DFT results

| Formula | Symmetry | Functional | Result |
|---|---|---|---|
| LaCu4Ge2 | Cmmm | r²SCAN | unscreened plasma energy of free electrons 5.67 eV; least unscreened plasma energy over polarisations 5.17 eV; lowest plasmon 14.45 eV; plasmonic quality −ε1/ε2 at 633 nm 0.15; sunlight absorbed by an opaque piece 39 %; daylight through a 10 nm film 31 % |
| In5Ga6 | C2/m | r²SCAN | unscreened plasma energy of free electrons 6.61 eV; least unscreened plasma energy over polarisations 6.06 eV; lowest plasmon 12.24 eV; plasmonic quality −ε1/ε2 at 633 nm 1.6; sunlight absorbed by an opaque piece 13 %; daylight through a 10 nm film 11 % |
| Y4Rh2Pt | R-3m | r²SCAN | unscreened plasma energy of free electrons 4.01 eV; least unscreened plasma energy over polarisations 3.84 eV; lowest plasmon 11.03 eV; plasmonic quality −ε1/ε2 at 633 nm 0.14; sunlight absorbed by an opaque piece 44 %; daylight through a 10 nm film 32 % |
| RuZn4 | I4/m | r²SCAN | unscreened plasma energy of free electrons 3.49 eV; least unscreened plasma energy over polarisations 3.44 eV; lowest plasmon 15.32 eV; sunlight absorbed by an opaque piece 45 %; daylight through a 10 nm film 20 %; width of hyperbolic range 0.00 eV |